Simulation summary

## C2 Hf2 N1 Ti1 [#107]
PET-MAD-S 1.6 (machine-learned potential) results
shear modulus (Hill average): 173.9 GPa
Young's modulus (Hill average): 412.6 GPa
elastic constant C11: 452.5 GPa
elastic constant C12: 150.0 GPa
elastic constant C13: 70.85 GPa
elastic constant C33: 487.4 GPa

## Nb1 O10 Ta2 V1 [#6], -1.6% biaxial strain in the (001) plane
r²SCAN results
hole mass (harmonic mean over directions): 2.551 m_e
energy relative to the unstrained cell: 6.446 meV/atom
mean in-plane stress, positive in tension: -4.785 GPa